First-principles data

a-InGaZnO4 at a low density of 4.75 g/cm³, O atom (bonded to 1 In and 2 Ga; 3.37 Å from the defect) at interstitial H (charge +1; as a hydroxyl; nearest metals Ga at 2.5 Å, Ga at 2.5 Å, Zn at 2.6 Å, In at 2.9 Å and In at 3.2 Å) | r²SCAN (remark: not checked against measurements; a learned potential made the glass; the structure isn't a minimum in HSE06; without the cell's charged background, about 0.2 eV higher per unit of positive charge; with the core hole its sign may differ) | initial-state O 1s binding-energy shift (relative to its element's mean in the defect-free film) 0.27 eV | initial-state O 1s binding-energy shift (relative to the same atom without the defect) 0.08 eV